Computed values

monoclinic Ba2CaAl2As4 [C2/m, #12] (at 600 K) was studied in r2SCAN+rVV10, where its phononic part of the thermal conductivity for heat flow along the crystallographic a axis equals 1.1 W/(m K), its κL along b equals 2.1 W/(m K) and its lattice thermal conductivity along [001] equals 0.99 W/(m K).
Within r2SCAN+rVV10, hexagonal Sr3BiN [P6_3/mmc, #194] (at 600 K) is found to have a median vg (heat carriers, highest-κ direction) of 2.4 km s⁻¹ and a median lifetime of the phonons responsible for heat conduction along the easiest heat-flow direction of 2.1 ps.
Free carriers (electrons) in cotunnite-type ThS2 was studied in HSE06 + SOC, where its thermopower S with 1e+18 carriers/cm³ at 600 K equals -526 μV/K, its thermopower S with 1e+19 carriers/cm³ at 600 K equals -330 μV/K and its thermopower S with 1e+20 carriers/cm³ at 600 K equals -147 μV/K.
Within HSE06 hybrid DFT, Ba 3d5/2 in monoclinic Ba2LaNbO6 [C2/m, #12] is found to have a binding energy below the valence band edge of 773.41 eV.
B11 TiAg [P4/nmm, #129] was studied in r2SCAN meta-GGA (remark: without LO-TO splitting), where its ω_max(Γ) equals 302 cm⁻¹.
Within HSE06 + SOC, BiRhS [P213] is found to have an undoped Seebeck coefficient at 600 K in the density-of-states scattering model of 569 μV/K and an undoped Seebeck coefficient at 900 K in the density-of-states scattering model of 368 μV/K.
hexagonal CsVI3 [P6_3/mmc, #194] was studied in r2SCAN+U+rVV10, where its first-neighbor distance r(V–I) equals 2.86 angstrom and its first-neighbor distance r(Cs–I) equals 4.05 angstrom.
Within r2SCAN meta-GGA, hexagonal Zr5Sb3As [P6_3/mcm, #193] is found to have a maximum phonon energy of 33 meV.
Within r2SCAN meta-GGA, cubic MgTe [F-43m, #216] is found to have a powder d_eff of 8.80 pm/V, a largest second-harmonic generation d coefficient for all-parallel polarisations of 12.0 pm/V, an index of refraction (n) of 2.227 and a Miller's rule coefficient Δ of 0.142 pm/V.
Within r2SCAN meta-GGA, pyrite-type RuTe2 is found to have a phonon cut-off frequency ν_max of 260 cm⁻¹, a maximum longitudinal phonon frequency at the Gamma point of 260 cm⁻¹, a mean vibrational frequency of 165 cm⁻¹, an equivalent Debye temperature for the first phonon frequency moment of 316 K, a largest frequency gap in the phonon band structure of 0 cm⁻¹ and a vibrational energy at 0 K of 30.6 meV per atom.
P-type conduction in hexagonal Bi2Ge3O9 [P6_3/m, #176] was studied in HSE06 + SOC, where its thermopower S with 1e+18 carriers/cm³ at 300 K equals 551 μV/K, its thermopower S with 1e+19 carriers/cm³ at 300 K equals 354 μV/K, its thermopower S with 1e+20 carriers/cm³ at 300 K equals 171 μV/K and its thermopower S with 1e+21 carriers/cm³ at 300 K equals 48 μV/K.
hexagonal MoBr3 [P6_3/mcm, #193] (at 600 K) was studied in r2SCAN+U+rVV10, where its third-order force as a percentage of the second-order force for classical thermal displacements equals 29, its Γ_4ph as a percentage of Γ_total for heat-carrying phonons equals 37 and its percentage of lattice thermal conductivity from wave-like tunnelling equals 4.